HfO8TiZr2 (I-4), neutral Va(Ti), periodic cell with 48 atoms / RPBE / total magnetization of the cell: 4 μB / highest spin magnetic moment among all atomic sites: 0.760 μB
Al2As3Ga2P (P1), neutral Ga(As) (site 3 of 3), periodic cell with 32 atoms / DFT-r2SCAN (remark: doubtful) / total magnetization of the cell: 2 μB
C2N4Si (Pn-3m), Al(C), 1-in-8 replacement / r²SCAN+D4 / total magnetization of the cell: 1 μB / highest spin magnetic moment among all atomic sites: 0.224 μB
Mg2CdZnO4 (P4/mmm), neutral F interstitial, 32-atom cell / HSE03 (remark: doubtful) / total magnetization of the cell: 1 μB
zinc-blende gallium nitride (F-43m), neutral N(i), periodic cell with 32 atoms / DFT-PBEsol / total magnetization of the cell: 1.066 μB / highest spin magnetic moment among all atomic sites: 0.293 μB
CuGaO2 (Pna21), neutral Ga vacancy, 32-atom cell / DFT-r2SCAN / total magnetization of the cell: 3 μB / highest spin magnetic moment among all atomic sites: 0.393 μB
AlGa4N5 (I-4), C(N) (next to 4 Ga), 1-in-15 replacement / DFT-PBEsol (remark: doubtful: the moment doesn't fit the electron count, so bands are partly filled on this k-mesh) / total magnetization of the cell: 0.771 μB / highest spin magnetic moment among all atomic sites: 0.173 μB
hafnium silicate (F-43m), neutral Va(Si), periodic cell with 24 atoms / AM05 / total magnetization of the cell: 4 μB / highest spin magnetic moment among all atomic sites: 1.146 μB
GeN8Si5 (I-4), neutral Va(Si) (site 2 of 2), periodic cell with 28 atoms / DFT (LDA) / total magnetization of the cell: 4 μB / highest spin magnetic moment among all atomic sites: 0.661 μB
Al2GaInO6 (Cm), Hg(In), 1-in-4 replacement / DFT-PBEsol / total magnetization of the cell: 1 μB / highest spin magnetic moment among all atomic sites: 0.214 μB
half-Heusler PtSbSc, Au(Pt), 1-in-8 replacement / DFT (LDA) (remark: doubtful) / total magnetization of the cell: 0.000 μB / highest spin magnetic moment among all atomic sites: 0.000 μB
aluminum niobate (Pnc2), neutral Va(Nb), periodic cell with 48 atoms / DFT-PBEsol / total magnetization of the cell: 5 μB / highest spin magnetic moment among all atomic sites: 0.938 μB
TaNbCo4 (F-43m), neutral Ta-on-Co antisite, 24-atom cell / DFT-PBEsol (remark: doubtful) / total magnetization of the cell: 0.001 μB / highest spin magnetic moment among all atomic sites: 0.001 μB
Co4GeSi3 (R3), neutral Va(Ge), periodic cell with 32 atoms / DFT-PBE (remark: doubtful: the moment doesn't fit the electron count, so bands are partly filled on this k-mesh) / total magnetization of the cell: 3.864 μB / highest spin magnetic moment among all atomic sites: 0.452 μB
MgSiO3 (R32), neutral Mg vacancy, 40-atom cell / DFT-r2SCAN / total magnetization of the cell: 2 μB / highest spin magnetic moment among all atomic sites: 0.344 μB
Al2Ga2O8Si (C2/m), neutral Va(Al), periodic cell with 26 atoms / PBE+D3 / total magnetization of the cell: 3 μB / highest spin magnetic moment among all atomic sites: 0.396 μB
ClLaTe (Pnma), neutral Va(Cl), periodic cell with 24 atoms / DFT-PBEsol (remark: doubtful) / total magnetization of the cell: 0.135 μB / highest spin magnetic moment among all atomic sites: 0.010 μB
Al4P3As (Pm), neutral P vacancy (site 1 of 3), 32-atom cell / DFT (LDA) (remark: doubtful: the moment doesn't fit the electron count, so bands are partly filled on this k-mesh) / total magnetization of the cell: 0.649 μB / highest spin magnetic moment among all atomic sites: 0.053 μB
germanium nitride (I-43d), Bi(Ge), 1-in-12 replacement / AM05 (remark: doubtful: the moment doesn't fit the electron count, so bands are partly filled on this k-mesh) / total magnetization of the cell: 0.778 μB / highest spin magnetic moment among all atomic sites: 0.112 μB
aluminum monoxycarbide (P-6m2), neutral Va(Al) (next to 3 C and 2 O), periodic cell with 32 atoms / DFT (LDA) (remark: doubtful: the moment doesn't fit the electron count, so bands are partly filled on this k-mesh) / total magnetization of the cell: 0.738 μB / highest spin magnetic moment among all atomic sites: 0.065 μB
GePtTi (I-4m2), neutral Ge(i), +0.8% biaxial strain in the (001) plane of the ordered structure, 24-atom supercell / DFT (LDA) / total magnetization of the cell: 0.006 μB / highest spin magnetic moment among all atomic sites: 0.001 μB
WMoSe4 (P-3m1), In substituting for Mo, 1 in 6 / PBE+D3(BJ) (remark: doubtful: the moment doesn't fit the electron count, so bands are partly filled on this k-mesh) / total magnetization of the cell: 0.745 μB / highest spin magnetic moment among all atomic sites: 0.203 μB
GeSi2N4 (P21/m), neutral N vacancy (site 2 of 4), 28-atom cell / DFT-PBE (remark: doubtful) / total magnetization of the cell: 0.499 μB / highest spin magnetic moment among all atomic sites: 0.095 μB
BN, Zn substituting for B in a sheet, under +1.6% of biaxial strain in its plane, 1 in 16 / DFT-PBEsol / total magnetization of the cell: 1 μB / highest spin magnetic moment among all atomic sites: 0.150 μB
MgScSe2I (I-4m2), Mn substituting for Sc, 1 in 5 / DFT-PBEsol / total magnetization of the cell: 4 μB / highest spin magnetic moment among all atomic sites: 3.645 μB
TaSbO5 (Amm2), W substituting for Sb, 1 in 4 / DFT-PBEsol (remark: doubtful) / total magnetization of the cell: 0.000 μB / highest spin magnetic moment among all atomic sites: 0.000 μB
GeO4Ti (Cmmm), vanadium incorporated on the titanium sublattice, 1-in-4 replacement / DFT-PBE / total magnetization of the cell: 1 μB / highest spin magnetic moment among all atomic sites: 0.688 μB
silicon carbide (R3m), Bi(Si), +2% (111) epitaxial strain, dopant fraction 1/16 / DFT-PBEsol (remark: doubtful) / total magnetization of the cell: 0.201 μB / highest spin magnetic moment among all atomic sites: 0.005 μB
SSe5Zn6 (P3m1), P(S), 1-in-4 replacement / DFT-PBE (remark: doubtful) / total magnetization of the cell: 0.303 μB / highest spin magnetic moment among all atomic sites: 0.093 μB
WMoO6 (Pm), V substituting for W, 1 in 4 / DFT-r2SCAN (remark: doubtful) / total magnetization of the cell: 0.335 μB / highest spin magnetic moment among all atomic sites: 0.037 μB
Mo2SSe2Te (P3m1), neutral Va(Se) (site 1 of 2), periodic cell with 24 atoms / DFT-PBEsol / total magnetization of the cell: 0.042 μB / highest spin magnetic moment among all atomic sites: 0.015 μB
MgO2Zn (P-6m2), Cu(Mg), 1-in-8 replacement / DFT-r2SCAN / total magnetization of the cell: 1 μB / highest spin magnetic moment among all atomic sites: 0.673 μB